Computed values

r²SCAN predicts that LaNbMnGe2 (space group #119) has a net magnetization of 0.31 T and a spin polarisation at the Fermi level of -5 %. r²SCAN gives NaNiPu2S4 (space group #63) a net magnetization of 0.59 T and a spin polarisation at the Fermi level of 100 %. r2SCAN+U gives BaCrF4 (space group #12) a net magnetization of 0.44 T. r²SCAN predicts that Sr5ZnGa2 (space group #140) has a net magnetization of 0.018 T and a spin polarisation at the Fermi level of -19 %. r²SCAN gives Zr6CoZn (space group #139) a net magnetization of 0.081 T and a spin polarisation at the Fermi level of 7 %. r²SCAN predicts that TaFe5Pt6 (space group #65) has a net magnetization of 1.11 T and a spin polarisation at the Fermi level of -38 %. r²SCAN gives LaYCo8B2 (space group P6/mmm) a net magnetization of 0.66 T and a spin polarisation at the Fermi level of -69 %. r²SCAN predicts that Sc4Ag (space group I4/mmm) has a net magnetization of 0.34 T and a spin polarisation at the Fermi level of 9 %. r2SCAN+rVV10 gives TlPuTe2 (space group R-3m) a net magnetization of 0.41 T. r2SCAN+rVV10 predicts that Fr2US3 (space group #12) has a net magnetization of 0.12 T. r2SCAN+U gives CsPu3O9 (space group #2) a net magnetization of 0.36 T. r²SCAN predicts that La2Fe6Co6P7 (space group #174) has a net magnetization of 0.16 T and a spin polarisation at the Fermi level of 79 %. r2SCAN+U predicts that LaCrMoO6 (space group #163) has a net magnetization of 0.30 T. r2SCAN+rVV10 gives K3LaNp2Te6 (space group C2/m) a net magnetization of 0.21 T. r²SCAN predicts that YMg14Mn (space group #38) has a net magnetization of 0.13 T and a spin polarisation at the Fermi level of -10 %. r²SCAN gives HfFePt2 (space group #139) a net magnetization of 0.53 T and a spin polarisation at the Fermi level of -26 %.